{"formula": "NbW3CN3", "sg": "Cm", "case": "Mo substituting for W (next to 1 C and 5 N), 1 in 9", "xc": "HSE06", "DOS within ~0.4 eV of E_F [states/eV per atom]": 0.310}
{"formula": "HfTiZnN", "sg": "Cmcm", "xc": "r2SCAN", "DOS within ~0.4 eV of E_F [states/eV per atom]": 0.406, "arithmetic mean of the Voigt and Reuss shear moduli [GPa]": 115.4, "Hill Young's modulus E_H [GPa]": 282.0, "Poisson's ratio (Hill)": 0.222, "polycrystalline longitudinal sound velocity [km s⁻¹]": 5.893, "transverse wave speed c_T in a polycrystalline solid [km s⁻¹]": 3.522}
{"formula": "SrCaAu2Ga2(11-20) slab", "sg": "P-3m1", "case": "film thickness 6.8 Å", "xc": "rev-vdW-DF2", "computed band gap [eV]": 0.00}
{"formula": "Zr3C2O(010) slab", "sg": "C2/m", "case": "film thickness 9.8 Å", "xc": "HISS", "computed band gap [eV]": 0.00}
{"formula": "K3CrH6", "sg": "Fm-3m", "xc": "DD-RSH-CAM", "computed maximum gap around the Fermi energy [eV]": 6.524, "computed energy separation between the highest filled and lowest empty states [eV]": 6.524, "largest on-site spin moment [μ_B]": 3.158}
{"formula": "Fr2MoOCl5", "sg": "I4mm", "case": "point defect Cl(i)^0, 36-atom host supercell", "xc": "HSE06", "computed maximum gap around the Fermi energy [eV]": 2.412, "largest on-site spin moment [μ_B]": 0.902}
{"formula": "WCrFeAl", "sg": "F-43m", "case": "point defect Ge(Al), on 1 of 8 sublattice sites", "xc": "r2SCAN", "remark": "doubtful: the run may have ended in a false, metastable or unconverged electronic or spin state", "net magnetic moment of the simulation cell (spin only) [μ_B]": 33.88}
{"formula": "Ge8S3Se3Te2", "sg": "Cm", "case": "sheet, thickness of 2 layers", "xc": "HISS", "computed band gap [eV]": 1.48}
{"formula": "Ag8In(100) slab", "sg": "I4/mmm", "case": "film thickness 8.7 Å", "xc": "HSE06", "computed band gap [eV]": 0.00}
{"formula": "Hg2Ge2P3As", "sg": "C2", "xc": "HSE12", "electron band mass [m_0]": 0.05}
{"formula": "HfSeTe", "sg": "F-43m", "case": "(110) surface, 11.0 Å film", "xc": "r2SCAN", "avg. NN distance r_NN [angstrom]": 2.679, "separation of the film's two opposite outermost atomic planes [angstrom]": 8.899, "separation of the closest pair of atoms [angstrom]": 2.551}
{"formula": "Li2MnBr5", "sg": "Cm", "case": "Cd substituting for Mn, 1 in 4", "xc": "PET-OMat-S (machine-learned potential)", "substitution energy [eV]": 0.89}
{"formula": "Nb5Mn", "sg": "P4/mmm", "xc": "MACE-MPA-0 (machine-learned potential)", "elastic tensor component C44 [GPa]": 15.79, "Poisson's ratio (Hill)": 0.421, "polycrystalline longitudinal sound velocity [km s⁻¹]": 5.113, "transverse wave speed c_T in a polycrystalline solid [km s⁻¹]": 1.886, "Debye temperature (elastic) [K]": 248.0}
{"formula": "Ag2Cu5(101) slab", "sg": "I4/mmm", "case": "film thickness 8.2 Å", "xc": "vdW-DF2", "work function Φ [eV]": 4.82}
{"formula": "Sc2IrCrO8", "sg": "Cmmm", "case": "Cl substituting for O (next to 1 Cr and 2 Sc), 6.25% Cl", "xc": "PBEsol", "DOS within ~0.4 eV of E_F [states/eV per atom]": 0.432, "spin polarization around the Fermi energy [%]": 1.56, "net magnetic moment of the simulation cell (spin only) [μ_B]": 4.925, "largest on-site spin moment [μ_B]": 1.199}
{"formula": "TiCrC(11-20) slab", "sg": "R3m", "case": "film thickness 7.4 Å", "xc": "LDA", "remark": "doubtful: it includes the strain energy of another functional's geometry", "surface energy σ [J/m^2]": 3.31}